Calculated properties

PET-MAD-S 1.6+D3(BJ) (machine-learned potential) run on Cs3LaSc2S6 (Cm, No. 8) finished: formation energy from the elements = -2.12 eV/atom
HSE run on La3Au3SbP2H3 (R3, No. 146) finished: formation energy from the elements = -0.88 eV/atom
mBEEF run on KCoS2 (R3m, No. 160) finished: formation energy from the elements = -0.80 eV/atom
SevenNet-0 (machine-learned potential) run on Hg4CdS3Se2 (I4mm, No. 107) finished: formation energy from the elements = -0.08 eV/atom
MACE-MPA-0 (machine-learned potential) run on GdCuO2 (P63/mmc, No. 194) finished: formation energy from the elements = -2.46 eV/atom
LDA run on Cr4Zn (I4/m) (remark: doubtful: it includes the strain energy of another functional's geometry) finished: formation energy from the elements = 0.16 eV/atom
PBEsol+D3(BJ) run on Zn7Se5Te2 (R3m, No. 160) (remark: doubtful: it includes the strain energy of another functional's geometry) finished: formation energy from the elements = -0.39 eV/atom
OFR2 run on Ti4ZnPd (Cmmm, No. 65) finished: formation energy from the elements = -0.32 eV/atom
GGA-PBEsol run on GeSi3O8 (Pmmm, No. 47) finished: formation energy from the elements = -2.54 eV/atom
MS-B86bl run on Mo4SSe5Te2 (Pm, No. 6) (remark: doubtful: it includes the strain energy of another functional's geometry) finished: formation energy from the elements = -0.52 eV/atom
HSE run on GaB2NSb2 (P3m1) (remark: doubtful: it includes the strain energy of another functional's geometry) finished: formation energy from the elements = 0.17 eV/atom
GGA-PBEsol run on CdBePH (P3m1, No. 156) finished: formation energy from the elements = 0.06 eV/atom
GGA-PBEsol run on YPd3P (I4mm, No. 107) finished: formation energy from the elements = -0.92 eV/atom
GGA-PBEsol run on BaSrZn2O4 (Pmn21) finished: formation energy from the elements = -2.12 eV/atom
PET-OMAD-S (machine-learned potential) run on CaRh3GaGe (P-6m2, No. 187) finished: formation energy from the elements = -0.70 eV/atom
HSE run on B19 TiPt finished: formation energy from the elements = -1.05 eV/atom